non-crystalline Ta2O5 with 4.7 surface OH groups per square nanometer, reaction O-H* + MoO2Cl2 → O-MoOCl2(OH)* at a full inhibitor layer of ethanol (bound by EtOH + OH* → C2H5O* + H2O; 4.7 per nm²), less one molecule per cell,, simulation cell cross-section 1.27 nm²; HSE06-D3(BJ)//r²SCAN+rVV10 (remark: not checked against measurements; one patch of a glass that a learned potential made; the slab has a lower form); transition-state energy referenced to the reactants at infinite separation -0.49 eV; ΔE‡ (from the adsorbed state) 0.51 eV; change in transition-state energy due to the inhibitor (inhibited − uninhibited, most favorable site on each) 1.25 eV; reaction energy with the products still adsorbed, referenced to the separated reactants -0.68 eV
LaAu [Cmcm], r2SCAN structure, axes a < c < b; HSE06; ballistic-limit conductance per cross-sectional area, current crossing the (111) plane 0.439 ×10¹⁵ S/m²
ruthenium metal [#194], interstitial P, lowest-energy site, P coordinated by 6 Ru; r2SCAN; shortest P-Ru interatomic distance 2.14 Å; shortest distance from P to any Ru site of the undistorted host lattice 1.89 Å
gas-phase dissociation AlMe2(CH2Ph) → AlMe2 + CH2Ph; r²SCAN-D4//ωB97X-D3(BJ) (remark: not checked against measurements); bond dissociation energy at 0 K 2.76 eV
4H-SiC [P63mc], interstitial Mo, 4H polytype, neutral; r2SCAN; Mo self-force constant along the softest principal axis 25.4 eV/Å²; on-site force constant of Mo along the intermediate principal axis 49.5 eV/Å²; on-site force constant of Mo along the stiffest direction 49.5 eV/Å²
dissociative electron attachment to gas-phase MoCl5(SH) yielding Cl⁻ and MoCl4(SH); B2GP-PLYP-D3(BJ)//ωB97X-D3(BJ) (remark: not checked against measurements); thermochemical threshold at 0 K -2.09 eV
gas-phase dissociative electron attachment e⁻ + NMe2Pr → CH3NCH2CH2CH3 + CH3⁻, parent molecule: N,N-dimethylpropylamine; r²SCAN-D4//ωB97X-D3(BJ) (remark: not checked against measurements); thermochemical threshold at 0 K 2.98 eV
β-trisilicon tetranitride, Pt incorporated on the Si sublattice, net magnetization 1 μB (q = -1), 0 μB (q = -2); r²SCAN + one-dimensional multiphonon theory with HSE06 coupling (remark: the spin is unsure; other routes probably dominate; such values missed their lab check badly, and real capture can be far faster); direct multiphonon electron capture cross-section at 300 K, charge state -1 7.6e-24 cm²